According to r²SCAN, the (12-1) surface of MgZr6N [P-1] (ending in Zr over MgZr4N) has an outer atoms move out from slab middle (Zr) of -0.65 Å.
At the r²SCAN level, the (001) surface of Sc3P [Pnma, orthorhombic] (outermost layer P, subsurface 3 Sc) shows an outer atoms move out from slab middle (P) of -0.30 Å.
According to r2SCAN+rVV10, the (010) surface of α-uranyl hydroxide (outermost layer OH, subsurface O) has an outer atoms move out from slab middle (O) of 0.00 Å and an outer atoms move out from slab middle (H) of 0.00 Å.
At the r²SCAN level, the (0001) surface of hcp Ho [P63/mmc] (ending in Ho over Ho) shows an outer atoms move out from slab middle (Ho) of -0.08 Å.